Calculated properties

* amorphous Si3N4 with NH2 and NH surface densities of 4.3 and 4.3 nm⁻², etch step (*N)SiF3 + HF(g) + H2O(g) → *NH + H2O(g) + SiF4(g) (HF breaking the last Si-N back bond, with H2O as the proton's relay; once the site has reacted with 2 HF; the site also has a dative bond to *NH2), reacting Si initially bonded to three F (1.61, 1.61, 1.63 Å) and two N (1.72, 2.15 Å), breaking the 1.72 Å bond, cell area 1.16 nm²: transition-state theory on HSE06-D3(BJ)//r2SCAN+rVV10 (remark: r2SCAN+rVV10 missed its lab check on barriers; a higher saddle may lie on the way; its edge-sharing tetrahedra may be unusually reactive; one patch of a glass that a learned potential made; one site of one small amorphous model; the surface is metastable, as it has a lower form) log10 of the rate constant of crossing the barrier in s⁻¹ (from the adsorbed state, 25 °C) -11.8, log10 of the rate constant of crossing the barrier in s⁻¹ (from the adsorbed state, 250 °C) -1.8, log10 of the rate constant of crossing the barrier in s⁻¹ (from the adsorbed state, 600 °C) 3.5
* SiH2I2 adsorbed on Si-terminated PtSi(011) (axes b < a < c): detailed balance with unit sticking on r2SCAN+rVV10//rev-vdW-DF2 (remark: the same calculation in rev-vdW-DF2 missed its lab check on binding energies) log10 of the desorption rate constant in s⁻¹ (200 °C) 10.5, log10 of the desorption rate constant in s⁻¹ (300 °C) 11.5, log10 of the desorption rate constant in s⁻¹ (400 °C) 12.2
* Rh vacancy defect on the MnP-type RhSi(010) surface terminated by both Rh and Si atoms, ideal truncation of the bulk crystal: DFT-r2SCAN (remark: this method missed its lab check on pure metals' adatoms; a lower path may exist) migration barrier (across [100]) 2.75 eV, activation energy of diffusion, formation plus migration (across [100], stoichiometric crystal at 300 °C) 3.54 eV
* gaseous Cu(OH)(Me-amd), name: (N,N'-dimethylacetamidinato)(hydroxo)copper: r2SCAN-D4//ωB97X-D3(BJ) (remark: not checked against measurements; a ground state's spin is unsure) adiabatic ionization energy 7.23 eV
* asymmetric Σ27 35.4° (1 -4 1)/(-11 -4 5) GB in CsCl-type RuAl with Ru on Al sites, antisite coverage 7.06 atoms/nm², most stable arrangement identified: r2SCAN + Landauer transport (remark: this method missed its lab check on pure metals' clean boundaries; includes any change in the boundary's own structure; without spin, though a magnetic state lies lower) specific resistance added to the clean boundary's 0.3 fΩ m²
* gas-phase fragmentation of the RuH(PF3)⁻ anion to H⁻ and neutral Ru(PF3): ωB97M-V//ωB97X-D3(BJ) (remark: not checked against measurements) dissociation energy at 0 K 3.37 eV
* gas-phase DI process e⁻ + Sn(O2CH)2 → 2e⁻ + Sn(O2CH)⁺ + O2CH: r2SCAN-D4//ωB97X-D3(BJ) (remark: not checked against measurements) thermochemical threshold energy at 0 K 11.03 eV
* Si–N bond cleavage in the silicon nitride cluster model Si(NH2)3-NHSiH3 by HF with HCl in aqueous solution, with 3 extra water molecules treated explicitly, 1 mol L⁻¹ preassembled etchant, via an associative pathway: ωB97M-V/SMD//B3LYP-D4 (remark: this method missed its lab check) Gibbs energy of the reactant complex relative to the separated reactants (25 °C) -40.3 kJ/mol, Gibbs energy of the first transition state relative to the separated reactants (Si-F forms, 25 °C) -29.2 kJ/mol, Gibbs energy of the first intermediate relative to the separated reactants (adduct, 25 °C) -121.9 kJ/mol, Gibbs energy of the second transition state relative to the separated reactants (Si-O forms, 25 °C) -67.0 kJ/mol, Gibbs energy of the second intermediate relative to the separated reactants (adduct, 25 °C) -75.2 kJ/mol, Gibbs energy of the third transition state relative to the separated reactants (2 H transfers, 25 °C) -69.5 kJ/mol
* amorphous oxide of In and Zn in the atomic ratio 1:1, Zn atom (bonded to 5 O; 2.83 Å from the defect) at interstitial H (charge -1; as H on metal; nearest metals Zn at 1.7 Å, In at 1.8 Å, Zn at 2.7 Å, Zn at 2.8 Å and Zn at 2.8 Å): HSE06 on r2SCAN geometries (remark: such values missed their lab check; a learned potential made the glass; usually not the lowest form at this charge) quadrupole coupling C_Q of ⁶⁷Zn 10.7 MHz
* low-density non-crystalline InGaZnO4 (mass density 4.75 g/cm³), O atom (bonded to 1 In, 1 Ga and 1 Zn; 3.45 Å from the defect) at an O vacancy (charge 0; the missing O was bonded to 1 In, 1 Ga and 2 Zn; nearest metals Zn at 2.1 Å, Ga at 2.2 Å, In at 2.3 Å, Zn at 2.4 Å and Zn at 3.0 Å): LAK on r2SCAN geometries (remark: such values missed their lab check; a learned potential made the glass) quadrupole coupling C_Q of ¹⁷O 2.72 MHz
* HF/fluorinated α-Al2O3(0001), θ(HF) = 2.9 nm⁻², bridging F before adsorption 15.3 nm⁻², 1.37 nm² surface cell: r2SCAN+rVV10 (remark: a rebuilt layer, which a real surface needn't reach; from a provisional projection) mean ICOHP of the intact back bonds to Al before the modification (lifted surface O bonded to 2 H of the added atoms) -4.21 eV, mean ICOHP of the intact back bonds to Al after the modification (lifted surface O bonded to 2 H of the added atoms) -4.78 eV
* bare W(100), one impact of a neutral 15 eV He atom, incident along the normal, on a line that passes 1.18 Å from W at the top and 1.79 Å from W at the top, slab at 0 K, at the moment of the greatest force on the projectile: DFT-r2SCAN (remark: not checked against measurements; one trajectory, not a mean) potential energy (relative to the slab at rest and the projectile far away) 6.38 eV